Calculated properties

tetragonal In2SnF4 (space group I4/mmm) / vdW-DF-cx (remark: without LO-TO splitting) / highest optical phonon frequency at Γ: 324 cm-1
tetragonal Y2HfC3 (space group I4/mmm) / r2SCAN / E_form: -0.42 eV atom⁻¹
MgCdZnO3 (space group P3m1) / PBEsol (remark: without LO-TO splitting) / highest optical phonon frequency at Γ: 589 cm-1
orthorhombic HfSeH2 (space group Pmn21), -1% uniaxial strain along [100] / PBEsol / lowest zone-centre optic mode frequency (negative when imaginary): 105.5 cm-1
monoclinic Pb2HgSn3Se6 (space group C2/m) / PBEsol / lowest zone-centre optic mode frequency (negative when imaginary): 17.08 cm-1
orthorhombic Sr6SiGeO2 (space group Imm2), at 1.5 GPa / PET-OMAD-S (machine-learned potential) (remark: without LO-TO splitting) / highest optical phonon frequency at Γ: 371 cm-1
tetragonal AuGeP2 (space group I-42d), on the lattice of CuGeP2 / PBEsol / mean density of states in a window of roughly ±0.2 eV centred on E_F: 0.451 states/eV per atom
cubic PtCu2Al (space group F-43m) / r2SCAN / mean density of states in a window of roughly ±0.2 eV centred on E_F: 0.305 states/eV per atom / mean Fermi velocity ⟨v_F⟩: 10.54 10⁵ m/s
rhombohedral CoPt2NiSi2 (space group R3m), -0.75% biaxial strain in the (0001) plane / r²SCAN+rVV10 / atomic volume: 13.5 Å³ per atom
orthorhombic nickel disulfide (space group Pnnm) / PBEsol / mean density of states in a window of roughly ±0.2 eV centred on E_F: 0.735 states/eV per atom
orthorhombic Cd2Mg2STe2Se (space group Amm2) / r2SCAN / relative permittivity ε_r (electronic contribution, averaged over directions): 5.559 / zero-frequency electronic refractive index (directional average): 2.358
hexagonal CsCdP (space group P63/mmc) / r²SCAN+rVV10+SOC / E_form: -0.46 eV atom⁻¹
rhombohedral Ba2InRh3O8 (space group R3m) / HSE06 / highest Gamma-point phonon wavenumber of the calculated cell: 598.6 cm-1
PtCu (space group P4/nmm), on the lattice of PtAu / r2SCAN / mean density of states in a window of roughly ±0.2 eV centred on E_F: 0.818 states/eV per atom / mean Fermi velocity ⟨v_F⟩: 4.265 10⁵ m/s / direction-averaged Drude plasma frequency: 6.060 eV / free-carrier plasma energy in the ab plane: 6.753 eV / direction-averaged ρλ: 9.082 10⁻¹⁶ Ω m² / (ρλ)_ab: 7.462 10⁻¹⁶ Ω m²
tetragonal Sc2RhZn (space group P4/mmm) / MACE-MPA-0 (machine-learned potential) / lowest zone-centre optic mode frequency (negative when imaginary): 113.1 cm-1
Rb2Mg2PBi (space group P4mm) / PBEsol / elastic stiffness constant C13: 12.41 GPa / elastic stiffness constant C33: 31.00 GPa / elastic stiffness constant C44: 10.91 GPa / Poisson's ratio (Voigt–Reuss–Hill average): 0.221 / longitudinal sound velocity v_l (polycrystalline): 3.221 km/s / polycrystalline transverse sound velocity: 1.927 km/s